With DFT-r2SCAN, we obtain for an O vacancy in amorphous Ga-Sn-Zn oxide (Ga:Sn:Zn = 1:2:4) (remark: a learned potential made the glass; probably too shallow; leaves out levels buried in the valence band; some of its traps are shallow in r2SCAN, and may ionise in a larger cell) a standard deviation across sites of the occupied Kohn–Sham defect state energy, in the 0 charge state of 0.26 eV. Calculations on H_i defect in amorphous In-Hf oxide, cation ratio In:Hf = 5:1 with DFT-HSE06 (remark: a learned potential made the glass; not checked against measurements; leaves out levels buried in the valence band; some of its traps are shallow in r2SCAN, and may ionise in a larger cell) yield a σ over sites of the occupied KS defect-level energy (q = -1, OH beside two trapped electrons) of 0.33 eV. With DD-PBE0, we obtain for vacant O site in amorphous In–Y oxide (In:Y = 5:1) (remark: a learned potential made the glass; leaves out levels buried in the valence band; some of its traps are shallow in r2SCAN, and may ionise in a larger cell) a standard deviation across sites of the occupied Kohn–Sham defect state energy, in the 0 charge state of 0.29 eV.